[DFT-PBEsol] CsNCO (space group R3m): GH = 3.04 GPa, aggregate Young's modulus Y (VRH) = 8.50 GPa, C11 = 17.46 GPa, C12 = 9.39 GPa, C13 = 12.29 GPa
[MACE-MPA-0 (machine-learned potential)] AgCd2GaSe2S2 (space group Fmm2): GH = 15.40 GPa, aggregate Young's modulus Y (VRH) = 41.66 GPa, maximum phonon frequency at Γ (simulation cell) = 287.4 cm⁻¹, ΔH_mix relative to AgCd2GaS4 (I-42m) and AgCd2GaSe4 (I-42m) = 6.219 meV per atom, VRH Poisson's ratio = 0.353, polycrystalline P-wave velocity = 3.690 km/s
[DFT-PBEsol] Ag2CdSnTe4 (space group I-42m): GH = 13.39 GPa, aggregate Young's modulus Y (VRH) = 36.53 GPa, C11 = 55.41 GPa, C12 = 39.28 GPa, C13 = 39.31 GPa, C33 = 54.99 GPa
[EAM (force field)] AuAg4 (space group Immm): GH = 32.56 GPa, aggregate Young's modulus Y (VRH) = 88.83 GPa, VRH Poisson's ratio = 0.364, polycrystalline P-wave velocity = 3.515 km/s, transverse acoustic velocity vT in polycrystalline form = 1.625 km/s, elastic Debye temperature θD = 212.2 K
[PET-OMAD-S (machine-learned potential)] L21 YCu2In: GH = 36.75 GPa, aggregate Young's modulus Y (VRH) = 97.09 GPa, C11 = 128.1 GPa, C12 = 71.52 GPa, C44 = 43.79 GPa, VRH Poisson's ratio = 0.321
[PET-MAD-S 1.6 (machine-learned potential)] K5CuO2Te (space group P4/mmm): GH = 10.95 GPa, aggregate Young's modulus Y (VRH) = 28.72 GPa, C11 = 47.72 GPa, C12 = 9.44 GPa, C13 = 15.92 GPa, C33 = 51.73 GPa
[SevenNet-0+D3(BJ) (machine-learned potential)] In2Ga2S3Se (space group R3m): GH = 15.37 GPa, aggregate Young's modulus Y (VRH) = 40.05 GPa, C11 = 82.02 GPa, C12 = 33.80 GPa, C13 = 11.69 GPa, C33 = 46.83 GPa
[MACE-MPA-0 (machine-learned potential)] KNa2BiBr6 (space group R3): GH = 5.59 GPa, aggregate Young's modulus Y (VRH) = 14.85 GPa, C11 = 22.38 GPa, C12 = 11.53 GPa, C13 = 10.78 GPa, C33 = 19.18 GPa
[DFT-PBEsol] SrTiV2O8 (space group P-3m1): GH = 31.67 GPa, aggregate Young's modulus Y (VRH) = 84.01 GPa, C11 = 152.8 GPa, C12 = 80.19 GPa, C13 = 42.68 GPa
[MACE-MPA-0 (machine-learned potential)] Rh4GaAlSn2 (space group Pmmm): GH = 33.29 GPa, aggregate Young's modulus Y (VRH) = 93.35 GPa, VRH Poisson's ratio = 0.402, polycrystalline P-wave velocity = 4.510 km/s, transverse acoustic velocity vT in polycrystalline form = 1.824 km/s, elastic Debye temperature θD = 246.8 K
[DFT-PBEsol] SeO2 (space group P212121): GH = 20.34 GPa, aggregate Young's modulus Y (VRH) = 44.37 GPa, VRH Poisson's ratio = 0.091, polycrystalline P-wave velocity = 3.273 km/s, transverse acoustic velocity vT in polycrystalline form = 2.196 km/s, elastic Debye temperature θD = 292.4 K
[PET-OMAD-S (machine-learned potential)] Ti6ZnSi (space group Pm-3): GH = 60.32 GPa, aggregate Young's modulus Y (VRH) = 154.9 GPa, C11 = 213.3 GPa, C12 = 72.37 GPa, C44 = 54.37 GPa, VRH Poisson's ratio = 0.284
[PET-OMAD-S (machine-learned potential)] In3AuP4 (space group I-42m) (remark: doubtful: the cell is unstable against strain in DFT): GH = 11.41 GPa, aggregate Young's modulus Y (VRH) = 32.46 GPa, C11 = 76.85 GPa, C12 = 68.01 GPa, C13 = 64.95 GPa, C33 = 81.97 GPa
[DFT-HSE06] La2PtAu (space group P4/mmm): GH = 18.40 GPa, aggregate Young's modulus Y (VRH) = 51.20 GPa, C11 = 120.6 GPa, C12 = 58.30 GPa, C13 = 59.98 GPa, C33 = 108.7 GPa
[DFT-PBEsol] AgGaSe2O8 (space group C2/m): GH = 23.65 GPa, aggregate Young's modulus Y (VRH) = 59.96 GPa, VRH Poisson's ratio = 0.268, polycrystalline P-wave velocity = 3.959 km/s, transverse acoustic velocity vT in polycrystalline form = 2.230 km/s
[Stillinger-Weber (force field)] Cd3ZnS3Te (space group Pm): GH = 35.31 GPa, aggregate Young's modulus Y (VRH) = 89.11 GPa, VRH Poisson's ratio = 0.262, polycrystalline P-wave velocity = 4.650 km/s, transverse acoustic velocity vT in polycrystalline form = 2.642 km/s, elastic Debye temperature θD = 296.3 K